YRh$_2$B$_2$ (No. 70) was studied in r²SCAN, where its average partial charge on yttrium by Bader partitioning equals 1.83 e, its average partial charge on rhodium by Bader partitioning equals -0.75 e and its average partial charge on boron by Bader partitioning equals -0.17 e.
Hf3TaV8 (P3m1) was studied in r²SCAN, where its average partial charge on hafnium by Bader partitioning equals 1.02 e, its average partial charge on tantalum by Bader partitioning equals -0.09 e and its average partial charge on vanadium by Bader partitioning equals -0.37 e.
Mn3Ir (P4/mmm) was studied in r²SCAN, where its average partial charge on manganese by Bader partitioning equals 0.52 e and its average partial charge on iridium by Bader partitioning equals -1.55 e.
Cs$_3$AuS$_2$ (No. 167) was studied in r²SCAN+rVV10, where its average partial charge on cesium by Bader partitioning equals 0.78 e, its average partial charge on gold by Bader partitioning equals -0.17 e and its average partial charge on sulfur by Bader partitioning equals -1.09 e.
wurtzite BeSe (No. 186) was studied in r²SCAN, where its average partial charge on beryllium by Bader partitioning equals 1.64 e and its average partial charge on selenium by Bader partitioning equals -1.64 e.
La$_2$Pt$_4$Ge$_3$Bi (No. 115) was studied in r²SCAN, where its average partial charge on lanthanum by Bader partitioning equals 1.67 e, its average partial charge on platinum by Bader partitioning equals -1.09 e, its average partial charge on germanium by Bader partitioning equals 0.22 e and its average partial charge on bismuth by Bader partitioning equals 0.35 e.
Within r²SCAN, Ca$_4$RhIn (No. 15) is found to have an average partial charge on calcium by Bader partitioning of 1.21 e, an average partial charge on rhodium by Bader partitioning of -2.14 e and an average partial charge on indium by Bader partitioning of -2.69 e.
Within r²SCAN+rVV10, Rb4HgP2S8 (P-1) is found to have an average partial charge on rubidium by Bader partitioning of 0.83 e, an average partial charge on mercury by Bader partitioning of 0.56 e, an average partial charge on phosphorus by Bader partitioning of 1.63 e and an average partial charge on sulfur by Bader partitioning of -0.89 e.